First-principles data

Calculations on SnGe₇Te₈ in R3m with r2SCAN+rVV10 yield an a-axis lattice thermal conductivity at 300 K (r2SCAN, phonon BTE) of 2.62 W/m·K, a κL along b at 300 K (r2SCAN, phonon BTE) of 2.62 W/m·K, a κph ∥ c (300 K, BTE, r2SCAN) of 1.76 W/m·K, a Λ50 at 300 K (phonon BTE, r2SCAN) of 15.8 nm, a directionally averaged lattice thermal conductivity κl at 300 K for a monoisotopic composition (Peierls–Boltzmann equation, r2SCAN) of 2.36 W/m·K and a r2SCAN BTE 4ph share of heat-carrying phonon scattering at T = 300 K of 12.2 %.
With r2SCAN, we obtain for PtHfO₄ in P2/m an a-axis lattice thermal conductivity at 300 K (r2SCAN, phonon BTE) of 14.66 W/m·K, a κL along b at 300 K (r2SCAN, phonon BTE) of 34.95 W/m·K, a κph ∥ c (300 K, BTE, r2SCAN) of 17.46 W/m·K, a Λ50 at 300 K (phonon BTE, r2SCAN) of 86.7 nm, a directionally averaged lattice thermal conductivity κl at 300 K for a monoisotopic composition (Peierls–Boltzmann equation, r2SCAN) of 22.49 W/m·K and a r2SCAN BTE 4ph share of heat-carrying phonon scattering at T = 300 K of 3.1 %.
With r2SCAN, we obtain for Cs4Hg3Zn3Ge2Se12 in C2/c an a-axis lattice thermal conductivity at 300 K (r2SCAN, phonon BTE) of 0.33 W/m·K, a κL along b at 300 K (r2SCAN, phonon BTE) of 0.33 W/m·K, a κph ∥ c (300 K, BTE, r2SCAN) of 0.23 W/m·K, a Λ50 at 300 K (phonon BTE, r2SCAN) of 22.2 nm, a directionally averaged lattice thermal conductivity κl at 300 K for a monoisotopic composition (Peierls–Boltzmann equation, r2SCAN) of 0.30 W/m·K and a r2SCAN BTE 4ph share of heat-carrying phonon scattering at T = 300 K of 21.6 %.
Calculations on Se₂S in C2 with r2SCAN+rVV10 yield an a-axis lattice thermal conductivity at 300 K (r2SCAN, phonon BTE) of 0.52 W/m·K, a κL along b at 300 K (r2SCAN, phonon BTE) of 0.56 W/m·K, a κph ∥ c (300 K, BTE, r2SCAN) of 2.25 W/m·K, a Λ50 at 300 K (phonon BTE, r2SCAN) of 9.6 nm, a directionally averaged lattice thermal conductivity κl at 300 K for a monoisotopic composition (Peierls–Boltzmann equation, r2SCAN) of 1.12 W/m·K and a r2SCAN BTE 4ph share of heat-carrying phonon scattering at T = 300 K of 11.4 %.
With r2SCAN+rVV10, we obtain for Ba3CeSe7 in Imm2 an a-axis lattice thermal conductivity at 300 K (r2SCAN, phonon BTE) of 1.65 W/m·K, a κL along b at 300 K (r2SCAN, phonon BTE) of 1.30 W/m·K, a κph ∥ c (300 K, BTE, r2SCAN) of 1.13 W/m·K, a Λ50 at 300 K (phonon BTE, r2SCAN) of 20.8 nm, a directionally averaged lattice thermal conductivity κl at 300 K for a monoisotopic composition (Peierls–Boltzmann equation, r2SCAN) of 1.37 W/m·K and a r2SCAN BTE 4ph share of heat-carrying phonon scattering at T = 300 K of 7.7 %.
With r2SCAN, we obtain for BaGeSi in P21/m an a-axis lattice thermal conductivity at 300 K (r2SCAN, phonon BTE) of 1.03 W/m·K, a κL along b at 300 K (r2SCAN, phonon BTE) of 1.27 W/m·K, a κph ∥ c (300 K, BTE, r2SCAN) of 1.08 W/m·K, a Λ50 at 300 K (phonon BTE, r2SCAN) of 28.5 nm, a directionally averaged lattice thermal conductivity κl at 300 K for a monoisotopic composition (Peierls–Boltzmann equation, r2SCAN) of 1.13 W/m·K and a r2SCAN BTE 4ph share of heat-carrying phonon scattering at T = 300 K of 6.8 %.
With r2SCAN+rVV10, we obtain for ZnBeTe₂ in P4̄m2 an a-axis lattice thermal conductivity at 300 K (r2SCAN, phonon BTE) of 22.65 W/m·K, a κL along b at 300 K (r2SCAN, phonon BTE) of 22.65 W/m·K, a κph ∥ c (300 K, BTE, r2SCAN) of 18.86 W/m·K, a Λ50 at 300 K (phonon BTE, r2SCAN) of 119.4 nm, a directionally averaged lattice thermal conductivity κl at 300 K for a monoisotopic composition (Peierls–Boltzmann equation, r2SCAN) of 23.41 W/m·K and a r2SCAN BTE 4ph share of heat-carrying phonon scattering at T = 300 K of 11.6 %.
With r2SCAN+rVV10, we obtain for Cs₅SnAs₂P in Pnma an a-axis lattice thermal conductivity at 300 K (r2SCAN, phonon BTE) of 0.28 W/m·K, a κL along b at 300 K (r2SCAN, phonon BTE) of 0.31 W/m·K, a κph ∥ c (300 K, BTE, r2SCAN) of 0.24 W/m·K, a Λ50 at 300 K (phonon BTE, r2SCAN) of 7.2 nm, a directionally averaged lattice thermal conductivity κl at 300 K for a monoisotopic composition (Peierls–Boltzmann equation, r2SCAN) of 0.28 W/m·K and a r2SCAN BTE 4ph share of heat-carrying phonon scattering at T = 300 K of 18.6 %.
With r2SCAN+rVV10, we obtain for InGa3S4 in P63/mmc an a-axis lattice thermal conductivity at 300 K (r2SCAN, phonon BTE) of 14.69 W/m·K, a κL along b at 300 K (r2SCAN, phonon BTE) of 14.69 W/m·K, a κph ∥ c (300 K, BTE, r2SCAN) of 1.65 W/m·K, a Λ50 at 300 K (phonon BTE, r2SCAN) of 152.4 nm, a directionally averaged lattice thermal conductivity κl at 300 K for a monoisotopic composition (Peierls–Boltzmann equation, r2SCAN) of 10.64 W/m·K and a r2SCAN BTE 4ph share of heat-carrying phonon scattering at T = 300 K of 7.0 %.
Calculations on ZrNiGe in P6̄2m with r2SCAN (remark: without scattering by electrons; metallic, and in good metals electrons carry most of the heat; the lattice part leaves out scattering by electrons, so may be too high) yield an a-axis lattice thermal conductivity at 300 K (r2SCAN, phonon BTE) of 3.31 W/m·K, a κL along b at 300 K (r2SCAN, phonon BTE) of 3.31 W/m·K, a κph ∥ c (300 K, BTE, r2SCAN) of 7.87 W/m·K, a directionally averaged lattice thermal conductivity κl at 300 K for a monoisotopic composition (Peierls–Boltzmann equation, r2SCAN) of 5.03 W/m·K and a κL along the highest-κ direction at 300 K (r2SCAN, BTE) of 7.87 W/m·K.
Calculations on In₂Ga₃O₆N in Imm2 with r2SCAN yield an a-axis lattice thermal conductivity at 300 K (r2SCAN, phonon BTE) of 35.84 W/m·K, a κL along b at 300 K (r2SCAN, phonon BTE) of 6.77 W/m·K, a κph ∥ c (300 K, BTE, r2SCAN) of 16.02 W/m·K, a Λ50 at 300 K (phonon BTE, r2SCAN) of 68.7 nm, a directionally averaged lattice thermal conductivity κl at 300 K for a monoisotopic composition (Peierls–Boltzmann equation, r2SCAN) of 19.79 W/m·K and a r2SCAN BTE 4ph share of heat-carrying phonon scattering at T = 300 K of 6.1 %.
With r2SCAN, we obtain for ScInO₃ in R3̄ an a-axis lattice thermal conductivity at 300 K (r2SCAN, phonon BTE) of 11.56 W/m·K, a κL along b at 300 K (r2SCAN, phonon BTE) of 11.56 W/m·K, a κph ∥ c (300 K, BTE, r2SCAN) of 11.16 W/m·K, a Λ50 at 300 K (phonon BTE, r2SCAN) of 94.3 nm, a directionally averaged lattice thermal conductivity κl at 300 K for a monoisotopic composition (Peierls–Boltzmann equation, r2SCAN) of 11.44 W/m·K and a r2SCAN BTE 4ph share of heat-carrying phonon scattering at T = 300 K of 3.3 %.
Calculations on Mg₂SeS in R3̄m with r2SCAN yield an a-axis lattice thermal conductivity at 300 K (r2SCAN, phonon BTE) of 5.40 W/m·K, a κL along b at 300 K (r2SCAN, phonon BTE) of 5.40 W/m·K, a κph ∥ c (300 K, BTE, r2SCAN) of 5.33 W/m·K, a Λ50 at 300 K (phonon BTE, r2SCAN) of 14.2 nm, a directionally averaged lattice thermal conductivity κl at 300 K for a monoisotopic composition (Peierls–Boltzmann equation, r2SCAN) of 5.54 W/m·K and a r2SCAN BTE 4ph share of heat-carrying phonon scattering at T = 300 K of 11.8 %.
Calculations on Na₂Li₂B₂O₅ in Cmcm with r2SCAN yield an a-axis lattice thermal conductivity at 300 K (r2SCAN, phonon BTE) of 4.18 W/m·K, a κL along b at 300 K (r2SCAN, phonon BTE) of 2.18 W/m·K, a κph ∥ c (300 K, BTE, r2SCAN) of 2.18 W/m·K, a Λ50 at 300 K (phonon BTE, r2SCAN) of 3.2 nm, a directionally averaged lattice thermal conductivity κl at 300 K for a monoisotopic composition (Peierls–Boltzmann equation, r2SCAN) of 2.91 W/m·K and a r2SCAN BTE 4ph share of heat-carrying phonon scattering at T = 300 K of 29.0 %.
With r2SCAN+rVV10, we obtain for Mg₃HgSe₄ in P4̄3m an a-axis lattice thermal conductivity at 300 K (r2SCAN, phonon BTE) of 3.04 W/m·K, a κL along b at 300 K (r2SCAN, phonon BTE) of 3.04 W/m·K, a κph ∥ c (300 K, BTE, r2SCAN) of 3.04 W/m·K, a Λ50 at 300 K (phonon BTE, r2SCAN) of 17.4 nm, a directionally averaged lattice thermal conductivity κl at 300 K for a monoisotopic composition (Peierls–Boltzmann equation, r2SCAN) of 3.13 W/m·K and a r2SCAN BTE 4ph share of heat-carrying phonon scattering at T = 300 K of 26.6 %.
In experiments on ZnSnAs2 (I-42d), the thermal conductivity is 15 W/(m K) (chalcopyrite, 300 K). Calculations on chalcopyrite ZnSnAs₂ with r2SCAN+rVV10 yield an a-axis lattice thermal conductivity at 300 K (r2SCAN, phonon BTE) of 17.69 W/m·K, a κL along b at 300 K (r2SCAN, phonon BTE) of 17.69 W/m·K, a κph ∥ c (300 K, BTE, r2SCAN) of 18.68 W/m·K, a Λ50 at 300 K (phonon BTE, r2SCAN) of 249.9 nm, a directionally averaged lattice thermal conductivity κl at 300 K for a monoisotopic composition (Peierls–Boltzmann equation, r2SCAN) of 18.51 W/m·K and a r2SCAN BTE 4ph share of heat-carrying phonon scattering at T = 300 K of 11.9 %.